DFT results

| Formula | System | Functional | Remark | IIR per cell (in-plane, x + y) [km/mol] |
|---|---|---|---|---|
| SiO2(101) (α-cristobalite, 4.9 single silanols/nm²) | band of the symmetric C-H stretch of CH3 bonded to Si (3 modes per cell) at the reacting site before the step O-SiMe3* + SiH(NMe2)3 → O-SiH(NMe2)2* + SiMe3(NMe2) (earlier: SiMe3(NMe2) binds at O-H and loses NMe2 as HNMe2), lateral cell size 1.6 nm² | GGA-PBEsol | not checked against measurements; rough, from few k-points | 6.8 |